formula & symmetry & system & functional & remark & result \\
\hline
La3Zn8In3 & C2/m & - & r2SCAN meta-GGA & - & lattice constant a 14.31 Å; lattice constant b 9.768 Å; lattice constant c 4.491 Å \\
AlB7P6As2 & P3m1 & neutral vacancy on the P sublattice (site 3 of 6), 48-atom cell, from the pure elements & HSE06 hybrid DFT & doubtful: it includes the strain energy of another functional's geometry & formation energy 6.12 eV \\
Nb2RhAl3 & P63/mmc & - & PET-MAD-S 1.6 (machine-learned potential) & - & bulk modulus 164 GPa \\
Ga5AlP5Sb & Pmm2 & - & PET-OMat-S+D3(BJ) (machine-learned potential) & - & formation energy -0.33 eV/atom \\
PtNiCu2Al6 & P3m1 & neutral vacancy on the Al sublattice (site 3 of 6), 30-atom cell & r2SCAN+SOC & - & density of states within about 0.4 eV of the Fermi level 0.218 states/eV per atom \\
CuZnTe2 & P3m1 & - & r2SCAN+rVV10 & - & density of states within about 0.2 eV of the Fermi level 0.478 states/eV per atom; mean Fermi velocity 4.772 10⁵ m/s \\
SrMg6La5 & C2/m & neutral vacancy on the La sublattice (site 2 of 3), 24-atom cell & r2SCAN meta-GGA & - & density of states within about 0.4 eV of the Fermi level 1.089 states/eV per atom \\
permingeatite (Cu3SbSe4) & - & Ca replacing Sb, 1 in 4 & r2SCAN meta-GGA & - & substitution energy -2.51 eV \\